DFT results

With DFT-PBEsol, we obtain for HfK2O3 (Pnma) a volume of 17.4 Å³ per atom. With r2SCAN+rVV10 with HSE06 band edges, we obtain for Fd-3m Si(100) on Cmcm Sr2Ta2O7(010) a band offset VBM(Si) − VBM(Sr2Ta2O7) of 3.70 eV and a band offset CBM(Si) − CBM(Sr2Ta2O7) of 0.454 eV. Calculations on tetragonal HfO2(100)/cubic CdS(110) with r2SCAN+rVV10 yield an interfacial work of separation of 0.740 J/m^2, a closest atomic contact across the interface of 2.20 Å and an interfacial dipole energy of -1.11 eV. Calculations on P63/mmc Al5C3N(0001) on Fd-3m C(111) with r2SCAN+rVV10 with HSE06 band edges yield a band offset VBM(Al5C3N) − VBM(C) of -0.473 eV and a band offset CBM(Al5C3N) − CBM(C) of -3.48 eV. Calculations on Ag(110)/CuInO2(01-12) with r2SCAN+rVV10 yield a closest atomic contact across the interface of 2.27 Å and an interfacial dipole energy of -0.169 eV. Calculations on Ba2HfS4(001)/monoclinic BiVO4(010) with r2SCAN+rVV10 with HSE06 band edges yield a band offset VBM(Ba2HfS4) − VBM(BiVO4) of 1.15 eV and a band offset CBM(Ba2HfS4) − CBM(BiVO4) of -0.370 eV. With r2SCAN+rVV10, we obtain for InGaP2(100) [zincblende (110)]/PbSe(100) an interfacial work of separation of 0.488 J/m^2, a closest atomic contact across the interface of 2.71 Å and an interfacial dipole energy of 0.532 eV. With r2SCAN+rVV10, we obtain for In(110)/YNi2(100), lattice match 3 an interfacial work of separation of 2.57 J/m^2, a closest atomic contact across the interface of 2.54 Å and a Φ(In) − Φ(YNi2) of 0.0705 eV. Calculations on an Au3Ru/a-SiO2 stack with DFT-r2SCAN (remark: a learned potential made the glass) yield a metal gate effective work function of 4.81 eV, a work function of the separated electrode of 5.08 eV and an unrelaxed Wad of 0.128 J/m^2. Calculations on an Au(100)/Ba2PdF6(111) stack, lattice match 2 with r2SCAN+rVV10 with HSE06 band edges (remark: this method failed a lab check: a barrier's change between two metals on one substrate) yield a barrier height ΦBn of 2.29 eV and a barrier height ΦBp of 1.73 eV. Calculations on LaB6(111)/YCu5(0001) with r2SCAN+rVV10 yield an interfacial work of separation of 2.59 J/m^2, a closest atomic contact across the interface of 2.17 Å and a Φ(LaB6) − Φ(YCu5) of -0.179 eV. With a dielectric-dependent hybrid + SOC, we obtain for the PbTiO3/Ba0.5Sr0.5TiO3 heterojunction, strained to K0.5Na0.5TaO3 (001) a band offset VBM(PbTiO3) − VBM(Ba0.5Sr0.5TiO3) of 0.805 eV, a calculated band gap Eg of PbTiO3 of 2.47 eV and a calculated band gap Eg of Ba0.5Sr0.5TiO3 of 3.29 eV. Calculations on Li3Sb(111)/rhombohedral Al2O3(0001) with r2SCAN+rVV10 yield an interfacial work of separation of 2.24 J/m^2, a closest atomic contact across the interface of 2.01 Å and an interfacial dipole energy of 0.256 eV. With r2SCAN+rVV10, we obtain for Ti2AlN(0001)/ZnAs2(010) (remark: this method failed a lab check: work of separation) an interfacial work of separation of 3.47 J/m^2. With DFT-r2SCAN, we obtain for Sc5O2 (C2/c) a rigidity modulus of 64 GPa and a Young modulus of 160 GPa. Calculations on Ir(111) on Na2O(110) (antifluorite structure) with r2SCAN+rVV10 yield a separation between the metal and substrate slabs of 2.31 Å. Calculations on Au(111) in contact with MgGa2O4(001) (spinel type) with r2SCAN+rVV10 (remark: this method failed a lab check: a work of adhesion's change between two substrates) yield an interfacial work of separation of 0.720 J/m^2, a work of adhesion (lesser of the work of separation and twice the metal surface energy) of 0.724 J/m^2 and an angle of contact of 114 degrees. With DFT-r2SCAN, we obtain for MAX-phase CGeTi2 a calculated VBM–CBM gap of 0.00 eV. As measured, it has a band gap of 0 eV (a metal, no gap). With r2SCAN+rVV10 with HSE06 band edges, we obtain for YI3(0001)/hexagonal MoTe2(0001) a band offset VBM(YI3) − VBM(MoTe2) of -1.56 eV and a band offset CBM(YI3) − CBM(MoTe2) of 0.611 eV. Calculations on the Al0.8125Ga0.1875As/Al0.125Ga0.875As0.8125P0.1875 heterojunction, strained to GaAs (001) with HSE06 + SOC yield a band offset CBM(Al0.125Ga0.875As0.8125P0.1875) − CBM(Al0.8125Ga0.1875As) of -0.0258 eV, a band offset VBM(Al0.8125Ga0.1875As) − VBM(Al0.125Ga0.875As0.8125P0.1875) of -0.345 eV, a calculated band gap Eg of Al0.8125Ga0.1875As of 1.97 eV and a calculated band gap Eg of Al0.125Ga0.875As0.8125P0.1875 of 1.60 eV. Calculations on the In0.125Al0.875N/Al0.375Ga0.625N heterojunction, strained to In0.1875Al0.8125N (0001) with HSE06 + SOC (remark: this method failed a lab check: barrier for holes) yield a band offset VBM(In0.125Al0.875N) − VBM(Al0.375Ga0.625N) of -0.244 eV. With r2SCAN+rVV10 with HSE06 band edges, we obtain for a ScGe2(010)/TaBO4(110) stack (remark: this method failed a lab check: a barrier's change between two metals on one substrate) a barrier height ΦBn of 0.789 eV and a barrier height ΦBp of 4.50 eV. With r2SCAN+rVV10 with HSE06 band edges, we obtain for SrO(100)/TaON(100) a band offset VBM(SrO) − VBM(TaON) of 1.42 eV and a band offset CBM(SrO) − CBM(TaON) of 3.11 eV. Calculations on an In3Ni/a-SiO2 stack with DFT-r2SCAN (remark: a learned potential made the glass) yield a metal gate effective work function of 4.10 eV, a work function of the separated electrode of 4.07 eV and an unrelaxed Wad of 0.095 J/m^2.